r2SCAN gives Co5LaP3 (Cmcm) a volume of 13 Å³ per atom.